Computed values

When H on the O site (site 3 of 5) in monoclinic In2GeSiO7 in Cm (1 in 21) is calculated with DFT-PBEsol, the energy of substitution is 4.71 eV.
When Si on the As site in rock salt aluminum arsenide in Fm-3m (1 in 27) is calculated with SevenNet-l3i5 (machine-learned potential), the energy of substitution is 1.23 eV.
We ran PET-OMat-S (machine-learned potential) on Si on the Ga site in cubic Cr3Ga in Pm-3n (1 in 8) and found that its energy of substitution is -1.54 eV.
When Cl on the S site in tetragonal platinum monosulfide in P42/mmc (1 in 16) is calculated with rSCAN (remark: doubtful: it includes the strain energy of another functional's geometry), the energy of substitution is 1.70 eV.
We ran DFT-PBEsol on La on the Mg site (site 2 of 3) in monoclinic MgZnO2 in Cm (1 in 6) and found that its energy of substitution is 0.44 eV.
When Ge on the Al site (site 1 of 5) in trigonal InAl5N6 in P3m1 (1 in 20) is calculated with DFT-PBE (remark: doubtful: it includes the strain energy of another functional's geometry), the energy of substitution is 3.38 eV.
We ran DFT (LDA) on Sn on the Zn site in tetragonal PdZnAl4 in I422 (1 in 4) (remark: doubtful: it includes the strain energy of another functional's geometry) and found that its energy of substitution is 1.27 eV.
We ran DFT-PBEsol on Mo substituting for Ti in ZrTiN2 in R-3m (1 in 7) and found that its energy of substitution is 2.79 eV.
We ran PET-MAD-S 1.6 (machine-learned potential) on Ti on the W site in hexagonal WMoN2 in P63/mmc (1 in 8) and found that its energy of substitution is -3.70 eV.
We ran PW91 on Ge on the P site (site 2 of 3) in monoclinic Nb4AsP3 in Cc (1 in 12) (remark: doubtful: it includes the strain energy of another functional's geometry) and found that its energy of substitution is 1.74 eV.
When Br on the Te site in CdI2-type palladium ditelluride (under +0.8% of biaxial strain in the (0001) plane, 1 in 18) is calculated with PET-OMat-S (machine-learned potential), the energy of substitution is -0.08 eV.
We ran DFT-PBE on Fe on the Cu site in orthorhombic TiCuAl4 in Cmmm (1 in 4) (remark: doubtful: it includes the strain energy of another functional's geometry) and found that its energy of substitution is -0.70 eV.